First-principles data

Formula  Symmetry  System  Method  Remark  Result
HfN5Ti4  I4/mmm  bismuth dopant on a hafnium site, 1 in 5  PBEsol  -  energy of substitution 9.04 eV
low-temperature monoclinic bismuth(III) phosphate  -  silicon dopant on a phosphorus site, 1 in 4  r2SCAN+rVV10  -  M_tot per cell 0.955 Bohr magnetons; largest local spin magnetic moment μ_spin 0.181 Bohr magnetons
AsRuSe  P21/c  (0 0 1)-oriented surface, 14.1 Å film  HSE06  doubtful: it includes the strain energy of another functional's geometry  surface energy 1.10 J/m2
Zr2O2TeS  Imma  -  rev-vdW-DF2  doubtful: the cell and its end members may not have kept one structure  alloy formation enthalpy from the P4/nmm parent compounds ZrOTe and ZrOS 57.95 meV atom⁻¹
S8Sn2TiZr  P2/m  bromine dopant on a sulfur site (next to 2 Sn and 1 Ti), 1 in 16  PET-OMAD-S (machine-learned potential)  doubtful: it includes the strain energy of another functional's geometry  energy of substitution -0.76 eV
Mn2Ge  P-62m  (10-10) surface, 22.3 Å film  PBEsol  -  electron work function 4.32 eV
Bi4RhZn  P4/mmm  -  HSE06  -  K0 70 GPa
Ag5STe2  C2/c  -  r2SCAN  -  crystallographic density Dx 6.752 g/cm³; average nearest-neighbor distance ⟨dNN⟩ 2.598 angstrom; unit-cell edge length a 4.585 angstrom; b 13.74 angstrom; c-axis lattice parameter 12.91 angstrom; lattice angle β of the conventional cell 90.67 degrees
SnTi2Zn  P4/mmm  antimony dopant on a tin site, 1 in 8  r2SCAN  -  energy of substitution -0.15 eV
strontium indium oxide  Fd-3m  nitrogen dopant on an oxygen site, 1 in 16  r2SCAN  -  unit-cell edge length a 9.490 angstrom; average distance from the impurity site to the 4 nearest atoms 2.266 angstrom; relative change in volume per atom 0.636 %
AgCa2  P-62m  -  PET-OMat-S (machine-learned potential)  -  K0 28 GPa
HgS2Te3Zn4  Cm  antimony dopant on a zinc site (site 1 of 4), 1 in 12  PBE0  -  calculated maximum gap around the Fermi energy 0.738 eV; calculated HOMO-LUMO energy gap ΔEHL 0.000 eV; M_tot per cell 1 Bohr magnetons; largest local spin magnetic moment μ_spin 0.292 Bohr magnetons
CrNa3O4  I-42m  (1 0 0)-oriented surface, 7.5 Å film  PBEsol  -  electron work function 3.12 eV
CrGa2AlO6  R3  Sn substituting for Cr, 1 in 4  HSE06  doubtful: the moment doesn't fit the electron count, so bands are partly filled on this k-mesh  calculated maximum gap around the Fermi energy 4.107 eV; calculated HOMO-LUMO energy gap ΔEHL 0.000 eV; M_tot per cell 9.75 Bohr magnetons; largest local spin magnetic moment μ_spin 3.097 Bohr magnetons
NSc2Y  R-3m  (11-20)-oriented surface, 8.1 Å film  HSE06  doubtful: it includes the strain energy of another functional's geometry  surface energy 1.20 J/m2
Pt3Rb2S4  Fmmm  (1 1 0)-oriented surface, 5.5 Å film  HSE06  -  calculated band gap 1.10 eV